PBEsol+DMFT at 600 K, paramagnetic gives MnTaN (P4/nmm) (double counting: following, bands: pbesol, kelvin: 600) a charge gap of the paramagnetic DMFT solution of 0.0 eV, a m*/m_band (DMFT) of 4.05, a γ per formula unit (DMFT) of 67.1 mJ/(mol K²), a long-time μ_loc (DMFT) of 1.81 μ_B and an instantaneous local moment (DFT+DMFT) of 2.59 μ_B.
r2SCAN+DMFT at 600 K with a fixed double counting, paramagnetic gives tetragonal MnMo2B2 (P4/mbm, No. 127) (double counting: fixed, bands: r2scan, kelvin: 600) a charge gap of the paramagnetic DMFT solution of 0.0 eV and an instantaneous local moment (DFT+DMFT) of 2.51 μ_B.